* HfW3Mo2N6 (hafnium tungsten molybdenum nitride) (space group C2/m, #12), -2.4% (001) biaxial strain: SevenNet-0 (machine-learned potential) elastic strain energy 32.41 meV atom⁻¹, half-trace of the in-plane stress tensor (compression negative) -22.06 GPa
* cubic CoO3Sr, -1% (001) biaxial strain: PET-OMat-S (machine-learned potential) elastic strain energy 0.959 meV atom⁻¹, half-trace of the in-plane stress tensor (compression negative) -1.329 GPa
* ordered Hf0.25Zr0.75S2 (space group P1, #1), -0.8% uniaxial strain parallel to [100]: CHGNet 0.3.0 (machine-learned potential) elastic strain energy 0.199 meV atom⁻¹, σ (uniaxial, tension positive) -0.325 GPa
* Zr2HfTiO8 (space group P1), +0.5% biaxial strain in the (100) plane: SevenNet-l3i5 (machine-learned potential) elastic strain energy 0.598 meV atom⁻¹, half-trace of the in-plane stress tensor (compression negative) 1.616 GPa
* Co2C (cobalt carbide) (space group Pnnm, #58), +3.6% biaxial strain parallel to (001), zero out-of-plane strain: PET-OMAD-S (machine-learned potential) elastic strain energy 40.09 meV atom⁻¹, half-trace of the in-plane stress tensor (compression negative) 18.33 GPa
* ordered Cu3Ta0.5Nb0.5Te4 (space group P-42m, #111), +1.6% biaxial strain parallel to (110), zero out-of-plane strain: DFT (PBEsol) elastic strain energy 3.201 meV atom⁻¹, half-trace of the in-plane stress tensor (compression negative) 1.303 GPa
* HInO2 (space group Pmn21, #31), -3.6% biaxial strain parallel to (001), zero out-of-plane strain: DFT (PBE) elastic strain energy 26.44 meV atom⁻¹, half-trace of the in-plane stress tensor (compression negative) -11.78 GPa
* tetragonal BaO3Ti (space group P4mm, #99), -0.75% (001) biaxial strain: DFT (PBEsol) elastic strain energy 1.458 meV atom⁻¹, half-trace of the in-plane stress tensor (compression negative) -2.335 GPa
* Mn-Fe compound MnFe4 (space group I4/mmm, #139), -1% (001) biaxial strain: MEAM (force field) (remark: doubtful: it relaxed to a cell whose proportions differ from the given one's by over 8%) elastic strain energy 0.941 meV atom⁻¹, half-trace of the in-plane stress tensor (compression negative) -1.326 GPa
* Br2PPb2Rb (space group P-6m2, #187), -1% (0001) biaxial strain: RPBE elastic strain energy 1.046 meV atom⁻¹, half-trace of the in-plane stress tensor (compression negative) -0.491 GPa
* hcp Ag (space group P63/mmc), -3% biaxial strain in the (0001) plane: PET-OMat-S (machine-learned potential) elastic strain energy 15.84 meV atom⁻¹, half-trace of the in-plane stress tensor (compression negative) -5.363 GPa
* YScIn2N4 (yttrium scandium indium nitride) (space group P2/m, #10), +1% [100] uniaxial strain, lateral dimensions fixed: DFT (PBEsol) elastic strain energy 0.976 meV atom⁻¹, σ (uniaxial, tension positive) 3.017 GPa
* K2HgO2 (space group I4/mmm), -3% biaxial strain in the (110) plane: DFT (PBE) elastic strain energy 12.20 meV atom⁻¹, half-trace of the in-plane stress tensor (compression negative) -3.280 GPa
* Co-Pd-Fe compound Co2PdFe (space group P21/m, #11), -2.25% biaxial strain parallel to (001), zero out-of-plane strain: DFT (PBEsol) (remark: doubtful) elastic strain energy 18.04 meV atom⁻¹
* tetragonal Br6K2Sn (space group P4/mnc, #128), -1% uniaxial strain parallel to [100]: DFT (PBE) elastic strain energy 0.146 meV atom⁻¹, σ (uniaxial, tension positive) -0.106 GPa
* Mg2CdZn3O6 (magnesium cadmium zinc oxide) (space group P3m1, #156), +1% (0001) biaxial strain: MACE-MPA-0 (machine-learned potential) elastic strain energy 1.301 meV atom⁻¹, half-trace of the in-plane stress tensor (compression negative) 1.577 GPa
* CrO3 (chromium oxide) (space group Ama2, #40), -3.6% biaxial strain parallel to (001), zero out-of-plane strain: PBE+D3(BJ) elastic strain energy 9.934 meV atom⁻¹, half-trace of the in-plane stress tensor (compression negative) -2.842 GPa
* InGaS3 (indium gallium sulfide) (space group R3c, #161), -3% (0001) biaxial strain: DFT (PBEsol) elastic strain energy 20.82 meV atom⁻¹, half-trace of the in-plane stress tensor (compression negative) -5.798 GPa
* ordered Sn0.125Si0.375Ge0.5 (space group Amm2, #38), +1.2% (001) biaxial strain: DFT (PBEsol) elastic strain energy 2.405 meV atom⁻¹, half-trace of the in-plane stress tensor (compression negative) 1.438 GPa
* stannite Cu2Se4SnZn, +1.6% (001) biaxial strain: DFT (PBEsol) elastic strain energy 2.284 meV atom⁻¹, half-trace of the in-plane stress tensor (compression negative) 1.057 GPa
* ordered In1.5Al0.5O3 (space group R3, #146), +1.5% shear, axes [11-20] and [0001]: SevenNet-0 (machine-learned potential) elastic strain energy 0.506 meV atom⁻¹, shear component of the stress tensor 0.899 GPa
* NaSrP (sodium strontium phosphide) (space group P-62m, #189), -0.5% (0001) biaxial strain: DFT (PBE) elastic strain energy 0.428 meV atom⁻¹, half-trace of the in-plane stress tensor (compression negative) -0.416 GPa
* SnMoSe4 (tin molybdenum selenide), freestanding sheet, uniaxially strained in-plane by +2.4%, normal to a shortest lattice vector, remaining dimensions unchanged: DFT-LDA (remark: doubtful) elastic strain energy 4.148 meV atom⁻¹
* ordered Ga0.25Al0.75P0.5As0.5 (space group Pm, #6), +0.8% uniaxial strain parallel to [001]: GFN1-xTB (tight binding) elastic strain energy 0.386 meV atom⁻¹, σ (uniaxial, tension positive) 0.714 GPa
* Al2B2BaO7 (space group R32, #155), +3% biaxial strain parallel to (0001), zero out-of-plane strain: DFT (PBEsol) elastic strain energy 18.60 meV atom⁻¹, half-trace of the in-plane stress tensor (compression negative) 6.667 GPa
* BiTe (bismuth telluride) (space group P-3m1, #164), -1.2% (0001) biaxial strain: PET-OMAD-S+D3(BJ) (machine-learned potential) elastic strain energy 1.070 meV atom⁻¹, half-trace of the in-plane stress tensor (compression negative) -0.485 GPa
* TaNb2CN2 (space group Imm2), +2% biaxial strain in the (010) plane: PET-OMat-S (machine-learned potential) elastic strain energy 16.23 meV atom⁻¹, half-trace of the in-plane stress tensor (compression negative) 10.52 GPa
* Hf2Ta3WC6 (hafnium tantalum tungsten carbide) (space group C2, #5), -1% uniaxial strain parallel to [100]: SevenNet-l3i5 (machine-learned potential) elastic strain energy 1.218 meV atom⁻¹, σ (uniaxial, tension positive) -3.372 GPa
* CaO6PbTiZr (space group Pm, #6), +1% (010) biaxial strain: DFT (PBEsol) elastic strain energy 1.266 meV atom⁻¹, half-trace of the in-plane stress tensor (compression negative) 1.563 GPa
* LuSi2NbO8 (space group I-4m2), +1.5% biaxial strain in the (001) plane: DFT-LDA elastic strain energy 5.868 meV atom⁻¹, half-trace of the in-plane stress tensor (compression negative) 5.770 GPa
* AlBIn2N4 (space group I-4, #82), +2% (001) biaxial strain: PBEsol+D3 elastic strain energy 6.326 meV atom⁻¹, half-trace of the in-plane stress tensor (compression negative) 4.360 GPa
* ordered Mg0.4Zn0.6O (space group C2/m, #12), +1.5% shear, axes [010] and [100]: rigid-ion Morse (force field) elastic strain energy 0.751 meV atom⁻¹, shear component of the stress tensor 1.736 GPa